Calculated properties

monoclinic Ca2VN3 (space group C2/c) was studied in r2SCAN, where its electron band mass equals 2.10 mₑ.
monoclinic LaAsS3 (space group P21/m) was studied in r2SCAN, where its electron band mass equals 0.51 mₑ.
monoclinic CrICl2 (space group C2/m) was studied in r2SCAN+U+rVV10, where its electron band mass equals 9.60 mₑ.
Within r2SCAN, trigonal BaRuO3 (space group P3m1) is found to have an electron band mass of 2.40 mₑ.
CsRbHBr3 (space group Cmcm) was studied in r2SCAN+rVV10, where its electron band mass equals 0.42 mₑ.
Ba3Al2As4 (space group Pnma) was studied in r2SCAN+rVV10, where its electron band mass equals 1.10 mₑ.
Within r2SCAN, monoclinic Fr5ReO6 (space group C2/m) is found to have an electron band mass of 0.42 mₑ.
SrRhSbO6 (space group P312) was studied in r2SCAN, where its electron band mass equals 32.00 mₑ.
trigonal Sr4V2O9 (space group P-3c1) was studied in r2SCAN, where its electron band mass equals 14.00 mₑ.
trigonal MnCr2O8 (space group P-3) was studied in r2SCAN+U+rVV10, where its electron band mass equals 6.30 mₑ.
Within r2SCAN+rVV10, monoclinic Li3AgU2Te6 (space group C2/m) is found to have an electron band mass of 3.00 mₑ.
monoclinic Rb8Au2O3 (space group C2/m) was studied in r2SCAN+rVV10, where its electron band mass equals 0.51 mₑ.
orthorhombic Na2SrBr4 (space group Imma) was studied in r2SCAN+rVV10, where its electron band mass equals 0.37 mₑ.
rhombohedral Ag2OsBr6 (space group R-3) was studied in r2SCAN+rVV10, where its electron band mass equals 4.40 mₑ.
Within r2SCAN+rVV10, monoclinic MnTiS4 (space group P2/m) is found to have an electron band mass of 0.92 mₑ.
Within r2SCAN+rVV10, monoclinic CHLiO2 (space group C2/c) is found to have an electron band mass of 5.20 mₑ.
monoclinic LiPuI3 (space group P21/m) was studied in r2SCAN+rVV10, where its electron band mass equals 17.00 mₑ.
rhombohedral KInAl2Cl8 (space group R-3) was studied in r2SCAN+rVV10, where its electron band mass equals 0.81 mₑ.
Within r2SCAN, trigonal SrV2SiO8 (space group P-3) is found to have an electron band mass of 8.00 mₑ.
Within r2SCAN+rVV10, cubic Cs2CaHgCl6 (space group Fm-3m) is found to have an electron band mass of 0.49 mₑ.
tetragonal LiCuTe (space group P4/nmm) was studied in r2SCAN, where its electron band mass equals 0.29 mₑ.
Within r2SCAN, LiCaPuO5 (space group C2/c) is found to have an electron band mass of 6.10 mₑ.
Within r2SCAN+rVV10, orthorhombic AgHBr (space group Fmmm) is found to have an electron band mass of 0.96 mₑ.
KAs (space group P212121) was studied in r2SCAN+rVV10, where its electron band mass equals 0.52 mₑ.
Within r2SCAN, tetragonal Li2SnF6 (space group P42/mnm) is found to have an electron band mass of 0.81 mₑ.
monoclinic Mg5Si2O8F2 (space group P21/c) was studied in r2SCAN, where its electron band mass equals 0.45 mₑ.
monoclinic Na3Pb2USe6 (space group C2/m) was studied in r2SCAN+rVV10, where its electron band mass equals 11.00 mₑ.
Within r2SCAN+rVV10, K3InAs2 (space group Ibam) is found to have an electron band mass of 0.17 mₑ.
tetragonal Y2Mo3O12 (space group P-421m) was studied in r2SCAN, where its electron band mass equals 2.00 mₑ.
tetragonal K2MnFeCl6 (space group I4/m) was studied in r2SCAN+U, where its electron band mass equals 1.30 mₑ.
Within r2SCAN+U, triclinic ZnVO3 (space group P-1) is found to have an electron band mass of 8.50 mₑ.
cubic Tm2(CO3)3 (space group I213) was studied in r2SCAN, where its electron band mass equals 4.30 mₑ.